Computed values

GaAlP2 [Pmn21], (100) slab, 3.8 Å thin film | rSCAN (remark: doubtful: it includes the strain energy of another functional's geometry) | surface energy σ: 0.73 J/m2
CoCu3 [Cmcm], (001) slab, 7.0 Å thin film | PBEsol | surface energy σ: 2.12 J/m2
layered hexagonal aluminum nitride, (0001) slab, 18.8 Å thin film | PBE | surface energy σ: 0.76 J/m2
GeSiO4 [C2], (001) slab, 6.3 Å thin film | PBE (remark: doubtful: it includes the strain energy of another functional's geometry) | surface energy σ: 1.22 J/m2